Compound, Space group, System, Functional, Remark, Result
CuAu-I ordered InGaAs₂, "P4̄m2, No. 115", "Ag substitutional on Ga (AgGa), ordered alloy, ground-state structure in each charge state", DD-r2SCAN, not checked against measurements, "relaxation volume (charge -1, Fermi level at the valence band top) 5.5 Å³; relaxation volume (charge -1, Fermi level at the conduction band bottom) -10.5 Å³; slope of the formation energy with tensile biaxial strain in the (001) plane (charge -1, Fermi level at the valence band top) -59 meV/%; slope of the formation energy with tensile strain under uniaxial stress along [100] of the tetragonal cell (charge -1, Fermi level at the valence band top) -29 meV/%"
IGZO, "P2/m, No. 10", "N substitutional on O neighboring antisite Zn on the Ga sublattice (NO–ZnGa), cation-ordered model, O sublattice site surrounded by 2 Ga + 2 Zn at 1.99 Å on average, spin moment 2 μB at charge +2 and 1 μB at charge +1, higher-energy local minimum at charge +1", DD-r2SCAN + one-dimensional multiphonon theory with HSE06 coupling, "one charge is never the lowest (negative U); other routes probably dominate; such values missed their lab check badly, and real capture can be far faster", direct multiphonon capture cross-section at 300 K (electron capture at charge +2) 1.9e-16 cm²
perovskite BaZrO3 with 1 N for O and 1 F for O in 8 formula units, -, "lowest arrangement found, stress-free, space group Pmm2", DD-PBE0 on r2SCAN+rVV10 geometries, not checked against measurements; its symmetry isn't settled, calculated band gap 4.53 eV
"Be-Ti codoped zincblende AlN with 4.17% and 4.17% of the cations replaced, respectively", -, "zero external stress, random alloy modelled by one Al₄₄Be₂Ti₂N₄₈ SQS", r2SCAN+rVV10, the same calculation in HSE06 missed its lab check, calculated band gap (counting any defect levels) 3.05 eV
Cu(CH₃NC(CH₂)NCH₃)* ⟶ Cu* + CH₃NC(CH₂)NCH₃* over the mixed Al/Cu termination of θ-phase CuAl₂(101), -, -, rev-vdW-DF2, the saddle has no imaginary mode on a rigid slab, Cu-N distance in the transition state (breaking bond) 2.71 Å; net Bader charge on the adsorbate in the transition state -2.58 e; zero-point correction to the forward barrier -0.06 eV
hexagonal gallium nitride, -, "Al substitutional on Ga neighboring a B substitutional on Ga (AlGa–BGa), charge +1, Cs symmetry, local vibrational mode: the 6th highest of 10 found about its light atoms, in a phonon gap", r2SCAN, "its lab check passed, but had no case like this; further local modes may be missing", isotope shift of the harmonic wavenumber (¹⁰B in place of ¹¹B at the defect's B) 6.0 cm-1
Sn at the coincidence interface of Rh(111) with Si-terminated 3C-SiC(111), -, "substituting for Rh 1.0 Å from the interface plane, one solute atom per 0.75 nm², matched at 4:3 surface cells, rotated by 30°, SiC strained by 0.7% and 0.7%", r2SCAN, "not checked against measurements; an idealized interface, with no sites tried inside the SiC", segregation energy from a substitutional site in bulk Rh (negative if bound) 0.01 eV
alpha-alumina, -, "Ge substitutional on Al neighboring a Zn substitutional on Al (GeAl–ZnAl), most stable configuration of each charge state", HSE06, not checked against measurements, lowest principal value of the elastic dipole (positive if it expands the crystal) (charge 0) 8.6 eV; middle principal value of the elastic dipole (positive if it expands the crystal) (charge 0) 11.0 eV; highest principal value of the elastic dipole (positive if it expands the crystal) (charge 0) 11.0 eV